O2 adsorbed on GaAs(110) with one OH on each top Ga and one H on each top As, not dissociated, surface concentration 0.74E14 cm-2 by r2SCAN+rVV10 (remark: the surface is metastable, as it has a lower form; a bond of the surface opens) → min. d(O–As), adsorbate O to surface As 2.03 Å, min. d(O–Ga), adsorbate O to surface Ga 1.87 Å, largest O-O bond length change upon adsorption 0.268 Å